| crystal | system | functional | remark | segregation energy at the most stable site, relative to a substitutional site in bulk NiSi2 (negative = favorable segregation) [eV] |
|---|---|---|---|---|
| Si in place of Ni at the Σ3 (111)[1-10] symmetric tilt boundary of CaF2-structure NiSi2 | boundary-plane supercell of 0.88 nm² containing one antisite atom | DFT (PBEsol) | not checked against measurements | -0.99 |